Cu substituting for Si at the Σ5 (210)[001] symmetric tilt grain boundary in diamond-cubic Si, most stable site, charge 0, one solute atom per 0.99 nm² by DFT-r2SCAN -> minimum Cu-Si distance from the solute 2.30 Å, Bader charge of the Cu solute -0.33 e, Hirshfeld magnetic moment on the Cu solute atom 0.16 μ_B, Voronoi cell volume of the Cu solute 19.6 Å³